First-principles data

F₃Sc in Pm-3m, Mn_Sc center, 1 in 8 / DFT-PBE / net spin magnetisation per cell: 4 Bohr magnetons / highest spin magnetic moment among all atomic sites: 3.334 Bohr magnetons
3C-CSi in F-43m, neutral Cᵢ center, 54-atom cell / DFT-PBE (remark: doubtful: the moment doesn't fit the electron count, so bands are partly filled on this k-mesh) / net spin magnetisation per cell: 0.963 Bohr magnetons / highest spin magnetic moment among all atomic sites: 0.294 Bohr magnetons
Ga₆In₂S₃Se₅ in P3m1, Cd_Ga center (site 2 of 6), 5.56% Cd / DFT (LDA) (remark: doubtful) / net spin magnetisation per cell: 0.000 Bohr magnetons / highest spin magnetic moment among all atomic sites: 0.000 Bohr magnetons
S₂Se₂SnTi in P3m1, As_S center (next to 3 Sn), 1 in 8 / r2SCAN+D3(BJ) (remark: doubtful: the moment doesn't fit the electron count, so bands are partly filled on this k-mesh) / net spin magnetisation per cell: 0.787 Bohr magnetons / highest spin magnetic moment among all atomic sites: 0.180 Bohr magnetons
GaInO₈Sc₂Zn₂ in Cm, neutral Va_Sc center (site 1 of 2), 28-atom cell / DFT (r2SCAN) / net spin magnetisation per cell: 3 Bohr magnetons / highest spin magnetic moment among all atomic sites: 0.640 Bohr magnetons
AgBiMo₂O₈ in I-4, vanadium dopant on a molybdenum site (site 1 of 2), 1 in 4 / DFT-PBE / net spin magnetisation per cell: 0.999 Bohr magnetons / highest spin magnetic moment among all atomic sites: 0.229 Bohr magnetons
BrCdS₂Sb in C2/m, Se_Br center, 16.7% Se / AM05 (remark: doubtful: the moment doesn't fit the electron count, so bands are partly filled on this k-mesh) / net spin magnetisation per cell: 0.620 Bohr magnetons / highest spin magnetic moment among all atomic sites: 0.162 Bohr magnetons
ferroelectric LiO₃Ta, neutral Va_Ta center, 40-atom cell / DFT (r2SCAN) (remark: doubtful: the moment doesn't fit the electron count, so bands are partly filled on this k-mesh) / net spin magnetisation per cell: 2.052 Bohr magnetons / highest spin magnetic moment among all atomic sites: 0.655 Bohr magnetons